At the transition-state theory on r2SCAN+rVV10 level, the reaction O-[C3H9Si]* + HfCp(NMe2)3 → O-Hf(C5H5)(NMe2)2* + [C3H9Si]NMe2 (HfCp(NMe2)3 = (cyclopentadienyl)tris(dimethylamido)hafnium) at a full inhibitor layer of (dimethylamino)trimethylsilane (bound by SiMe3(NMe2) + H* → SiC3H9* + C2H7N; 2.8 per nm²), less one molecule per cell, on amorphous SiO2 with 4.1 OH per 100 Å² of surface (in-plane cell area 1.45 nm², pressure of the gas 10 Pa) (remark: not checked against measurements; one patch of a glass that a learned potential made; the slab has a lower form; with estimated vibrations) shows a log₁₀ of the net reaction rate per surface site (s⁻¹) at 150 °C, side reactions ignored of -26.5, a log₁₀ of the net reaction rate per surface site (s⁻¹) at 250 °C, side reactions ignored of -22.1 and a log₁₀ of the net reaction rate per surface site (s⁻¹) at 350 °C, side reactions ignored of -19.2.